finite-field PBEsol run on sphalerite-type ZnS(110) with a 2:1 mix of molecular and dissociated (SH + H) H2S, totaling one molecule per surface Zn, those unreacted S-H bonds that were held in place (5 per cell) around the step S-H* + MoO2Cl2 → S-MoO2Cl* + HCl, 1.2 nm² cell (remark: not checked against measurements; each bond is taken as a local mode) finished: summed infrared intensity of their stretches (before the step, field normal to the surface) = 45 km/mol
finite-field PBEsol run on hydroxylated m-HfO2(001) with 7.6 bridging OH/nm², those unreacted O-H bonds that were held in place (1 per cell) around the step O-H* + HfCl4 → O-HfCl3* + HCl, 1.1 nm² cell (remark: not checked against measurements; each bond is taken as a local mode) finished: summed infrared intensity of their stretches (before the step, field normal to the surface) = 2 km/mol
finite-field PBEsol run on low-cristobalite SiO2(101) (single-silanol coverage: 4.9 nm⁻²), those unreacted O-H bonds that were held in place (5 per cell) around the step O-SiMe3* + SiH2Cl2 → O-SiH2Cl* + SiMe3Cl (earlier: SiMe3(NMe2) binds at O-H and loses NMe2 as HNMe2), 1.6 nm² cell (remark: not checked against measurements; the product may have lower forms; each bond is taken as a local mode) finished: summed infrared intensity of their stretches (after the step, field normal to the surface) = 27 km/mol